DFT results

- amorphous InGaZnO4 (cooled at 3 K/ps), Ga atom (bonded to 4 O; 2.65 Å from the defect) at interstitial H (charge -1; as H on metal; nearest metals Ga at 1.7 Å, Zn at 1.9 Å, Ga at 2.4 Å, Ga at 2.6 Å and Ga at 3.2 Å): HSE06 on r²SCAN geometries (remark: such values missed their lab check; a learned potential made the glass; usually not the lowest form at this charge) ⁷¹Ga quadrupole coupling C_Q (eQV_zz/h) 19.0 MHz
- a-Ga-Zn-O (cation ratio Ga:Zn = 1:1), Ga atom (with a share of the trapped electrons; neighbours O at 1.88, 1.88 and 1.92 Å; nearest metal Ga at 2.48 Å; 4.72 Å from the defect) at an O vacancy holding one H (charge -1; as H on metal; the missing O was bonded to 2 Ga and 1 Zn; nearest metals Ga at 1.9 Å, Zn at 1.9 Å, Ga at 2.4 Å, Zn at 3.2 Å and Ga at 3.3 Å): LAK on r²SCAN geometries (remark: such values missed their lab check; a learned potential made the glass; metals trap two of the electrons, and in HSE06 such forms are almost never as stable as charge +1) ⁷¹Ga quadrupole coupling C_Q (eQV_zz/h) -24.2 MHz, quadrupole asymmetry parameter η 0.46
- amorphous Ga-Zn oxide (Ga:Zn = 5:1), Ga atom (bonded to 4 O; 3.96 Å from the defect) at an O vacancy (charge 0; the missing O was bonded to 2 Ga and 2 Zn; nearest metals Zn at 1.6 Å, Ga at 1.6 Å, Zn at 2.2 Å, Ga at 2.3 Å and Ga at 3.2 Å): LAK on r²SCAN geometries (remark: such values missed their lab check; a learned potential made the glass) ⁷¹Ga quadrupole coupling C_Q (eQV_zz/h) 10.0 MHz
- amorphous In-Ga oxide (In:Ga = 1:2), Ga atom (neighbours O at 1.84, 1.93, 1.94, 1.97 and 1.99 Å; nearest metal Ga at 3.02 Å; 2.48 Å from the defect) at interstitial H (charge +1; as a hydroxyl; nearest metals Ga at 2.5 Å, Ga at 2.5 Å, Ga at 2.7 Å, Ga at 3.3 Å and Ga at 3.5 Å): LAK on r²SCAN geometries (remark: such values missed their lab check; a learned potential made the glass; the sign means little, as η is near 1) ⁷¹Ga quadrupole coupling C_Q (eQV_zz/h) -11.4 MHz, quadrupole asymmetry parameter η 0.94
- a-In-Ga-O (cation ratio In:Ga = 1:5), Ga atom (bonded to 4 O; 2.82 Å from the defect) at interstitial H (charge +1; as a hydroxyl; nearest metals Ga at 2.4 Å, Ga at 2.5 Å, In at 2.7 Å, Ga at 2.8 Å and Ga at 3.0 Å): HSE06 on r²SCAN geometries (remark: such values missed their lab check; a learned potential made the glass) ⁷¹Ga quadrupole coupling C_Q (eQV_zz/h) 20.4 MHz
- amorphous phase of In-Ga-Zn-O with 2:2:1 cation stoichiometry, Ga atom (bonded to 4 O at 1.82 to 1.91 Å) (the lower in coupling of 2 such), defect-free, quenched sample 6: HSE06 on r²SCAN geometries (remark: such values missed their lab check; a learned potential made the glass) ⁷¹Ga quadrupole coupling C_Q (eQV_zz/h) 19.3 MHz
- amorphous Ga-Zn oxide (Ga:Zn = 2:1), Ga atom (bonded to 5 O; 3.70 Å from the defect) at interstitial H (charge -1; as a hydroxyl; nearest metals Zn at 2.4 Å, Zn at 2.5 Å, Zn at 2.6 Å, Zn at 2.8 Å and Ga at 2.8 Å): LAK on r²SCAN geometries (remark: such values missed their lab check; a learned potential made the glass; metals trap two of the electrons, and in HSE06 such forms are almost never as stable as charge +1; includes a lasting rearrangement of the glass) ⁷¹Ga quadrupole coupling C_Q (eQV_zz/h) -11.7 MHz
- a-Ga-Zn-O (cation ratio Ga:Zn = 1:2), Ga atom (bonded to 4 O; 2.96 Å from the defect) at an O vacancy (charge +2; the missing O was bonded to 2 Ga and 2 Zn; nearest metals Ga at 2.1 Å, Zn at 2.4 Å, Zn at 2.8 Å, Ga at 3.0 Å and Zn at 3.4 Å): HSE06 on r²SCAN geometries (remark: such values missed their lab check; a learned potential made the glass; includes a lasting rearrangement of the glass; the sign means little, as η is near 1) ⁷¹Ga quadrupole coupling C_Q (eQV_zz/h) -33.5 MHz
- amorphous phase of In-Ga-Zn-O with 3:1:1 cation stoichiometry, Ga atom (bonded to 4 O; 3.00 Å from the defect) at an O vacancy holding one H (charge +1; as H on metal; the missing O was bonded to 2 In and 2 Zn; nearest metals Zn at 1.8 Å, In at 2.2 Å, Zn at 2.6 Å, In at 3.1 Å and Ga at 3.1 Å): r2SCAN (remark: such values missed their lab check; a learned potential made the glass) ⁷¹Ga quadrupole coupling C_Q (eQV_zz/h) -17.5 MHz, quadrupole asymmetry parameter η 0.76
- amorphous phase of In-Ga-Zn-O with 1:2:1 cation stoichiometry, Ga atom (neighbours O at 1.85, 1.96 and 1.99 Å; H at 1.55 Å; nearest metal Zn at 3.15 Å; 1.55 Å from the defect) at an O vacancy holding one H (charge +1; as H on metal; the missing O was bonded to 3 Ga; nearest metals Ga at 1.7 Å, Ga at 2.7 Å, Zn at 3.2 Å, Ga at 3.3 Å and Zn at 3.5 Å): HSE06 on r²SCAN geometries (remark: such values missed their lab check; a learned potential made the glass) ⁷¹Ga quadrupole coupling C_Q (eQV_zz/h) -30.6 MHz, quadrupole asymmetry parameter η 0.88
- a-In-Ga-O (cation ratio In:Ga = 1:1), Ga atom (bonded to 4 O at 1.84 to 1.85 Å), defect-free, quenched sample 3: HSE06 on r²SCAN geometries (remark: such values missed their lab check; a learned potential made the glass) ⁷¹Ga quadrupole coupling C_Q (eQV_zz/h) -12.7 MHz
- amorphous phase of In-Ga-Zn-O with 10:1:1 cation stoichiometry, Ga atom (bonded to 4 O; 3.20 Å from the defect) at interstitial H (charge +1; as a hydroxyl; nearest metals In at 2.6 Å, In at 2.6 Å, In at 3.0 Å, In at 3.1 Å and In at 3.2 Å): LAK on r²SCAN geometries (remark: such values missed their lab check; a learned potential made the glass; includes a lasting rearrangement of the glass; the sign means little, as η is near 1) ⁷¹Ga quadrupole coupling C_Q (eQV_zz/h) -15.3 MHz
- amorphous phase of In-Ga-Zn-O with 4:2:3 cation stoichiometry, Ga atom (bonded to 5 O; 3.75 Å from the defect) at an O vacancy (charge +2; the missing O was bonded to 1 In, 1 Ga and 1 Zn; nearest metals Zn at 2.0 Å, Ga at 2.5 Å, In at 2.5 Å, Zn at 3.2 Å and Ga at 3.6 Å): r2SCAN (remark: such values missed their lab check; a learned potential made the glass) ⁷¹Ga quadrupole coupling C_Q (eQV_zz/h) -17.2 MHz, quadrupole asymmetry parameter η 0.57
- amorphous phase of In-Ga-Zn-O with 3:2:1 cation stoichiometry, Ga atom (bonded to 5 O at 1.85 to 2.24 Å), defect-free, quenched sample 2: LAK on r²SCAN geometries (remark: such values missed their lab check; a learned potential made the glass) ⁷¹Ga quadrupole coupling C_Q (eQV_zz/h) -13.6 MHz
- amorphous phase of In-Ga-Zn-O with 1:1:2 cation stoichiometry, Ga atom (bonded to 4 O at 1.81 to 1.91 Å), defect-free, quenched sample 1: r²SCAN with semicore states (remark: such values missed their lab check; a learned potential made the glass) ⁷¹Ga quadrupole coupling C_Q (eQV_zz/h) -18.7 MHz
- amorphous phase of In-Ga-Zn-O with 1:4:1 cation stoichiometry, Ga atom (bonded to 4 O; 3.99 Å from the defect) at an O vacancy holding one H (charge -1; as H on metal; the missing O was bonded to 3 Ga; nearest metals Ga at 1.8 Å, Ga at 2.0 Å, Ga at 2.3 Å, In at 2.8 Å and Ga at 2.9 Å): HSE06 on r²SCAN geometries (remark: such values missed their lab check; a learned potential made the glass; metals trap two of the electrons, and in HSE06 such forms are almost never as stable as charge +1; includes a lasting rearrangement of the glass) ⁷¹Ga quadrupole coupling C_Q (eQV_zz/h) -9.5 MHz